* zincblende GaSb, O atom occupying a Sb lattice site, net spin 1 μB at charge 0 and 0 μB at charge -1, in a metastable form at charge -1: HSE06 (remark: one charge is never the lowest (negative U); such energies were too low in their lab check) vertical optical transition energy for electron ionization at q = -1 0.60 eV, vertical emission energy for radiative capture of a hole by the defect in charge state -1 0.17 eV, vertical optical transition energy for hole ionization at q = 0 0.75 eV
* gaseous Hf(SiH3)Cl3, name: trichloro(silyl)hafnium: binary-encounter-Bethe (BEB) theory on G0W0 levels//ωB97X-D3(BJ) (remark: not checked against measurements) total ionisation cross section σ<sub>ion</sub> for 10 eV electrons 0.0336 Å², total ionisation cross section σ<sub>ion</sub> for 12 eV electrons 0.411 Å², total ionisation cross section σ<sub>ion</sub> for 15 eV electrons 2.96 Å², total ionisation cross section σ<sub>ion</sub> for 20 eV electrons 7.94 Å², total ionisation cross section σ<sub>ion</sub> for 30 eV electrons 14.1 Å², total ionisation cross section σ<sub>ion</sub> for 50 eV electrons 18.4 Å²
* amorphous SiO2 with 4.1 OH per nm², band of the O-C stretch of CH3 bonded to O (mixed with the Si-O stretch of O bonded to Hf and Si; the 3rd highest in wavenumber of 3 such; 2 modes per cell) at the reacting site before the step O-H* + O-Hf(OMe)3* → (O)2Hf(OMe)2* + MeOH (earlier: Hf(OMe)4 monomer binds at O-H and loses OMe as MeOH), 1.5 nm² cell: r2SCAN+rVV10 (remark: one small patch, and a learned potential made the glass) average length of the stretching bonds 1.427 Å, Cartesian spring constant between the bonded atoms along the internuclear axis 20.3 eV/Å², band composition (share of the assigned motion) 49 %
* orthorhombic SrBi<sub>2</sub>Ta<sub>2</sub>O<sub>9</sub> (space group Cmc2<sub>1</sub>, orthorhombic), La atom occupying a Bi lattice site, with the pure elements as reservoirs: r2SCAN with HSE06 band edges (remark: not checked against measurements) energy of defect formation with the Fermi level at the gap centre -6.15 eV, lowest-formation-energy charge state at midgap 0.00 e